aqueous [Ru(C6H4O2)(H2O)4], octahedral, singlet, ligand bound by 2 phenolic O; ligand, in any protonation state: catecholate; B3LYP-D4/C-PCM with 12 explicit outer waters; mean bond length from Ru to the ligand's phenolic O 2.095 Å; mean Ru–O(H2O) bond length 2.176 Å; hydrogen-bond number NHB (donor: solute, acceptor: outer waters) 8; number of solute–outer water hydrogen bonds with the solute as acceptor 7